First-principles data

Task: estimate the r2SCAN meta-GGA result for YHf4N6 (Cmcm).
Answer: electrons per atom (filled shells, Y 4d) 1.4, band centre from the Fermi level (filled shells, Y 4d) -4.60 eV, electrons per atom (filled shells, Hf 5d) 2.1, band centre from the Fermi level (filled shells, Hf 5d) -5.19 eV, electrons per atom (filled shells, N 2p) 4.2 and band centre from the Fermi level (filled shells, N 2p) -4.78 eV

Q: What does r2SCAN meta-GGA give for cubic Pd₂AgSb (Fm-3m, No. 225)?
A: The bulk modulus is 129 GPa.

Q: What does HSE06 hybrid DFT give for orthorhombic Tl₂PdI₂Br₂ (Pmm2, No. 25)?
A: The computed least direct gap is 1.70 eV, the computed band gap with spin-orbit coupling is 1.21 eV and the computed least direct gap with spin-orbit coupling is 1.51 eV.

Q: What does r2SCAN meta-GGA give for monoclinic La₅Zn₂Ga₅ (C2/m, No. 12)?
A: The electrons per atom (filled shells, Ga 4s) is 1.2, the band centre from the Fermi level (filled shells, Ga 4s) is -5.98 eV, the electrons per atom (filled shells, Ga 4p) is 2.3 and the band centre from the Fermi level (filled shells, Ga 4p) is -1.53 eV.